Ni3Rh (space group C2/m); r2SCAN; (ρλ)_max (worst transport axis): 8.22 ×10⁻¹⁶ Ω m²; spin polarization of the current: 19 %
Ca3Au2As (space group P-3m1); r2SCAN (remark: metallic, and in good metals electrons carry most of the heat); Pugh ratio (K/G): 2.19; speed of sound (longitudinal): 3.45 km/s; sound velocity v_T (shear mode): 1.84 km/s; average elastic wave velocity v_m: 2.06 km/s; characteristic Debye temperature Θ: 213 K; minimal lattice thermal conductivity (k_min): 0.48 W/(m K)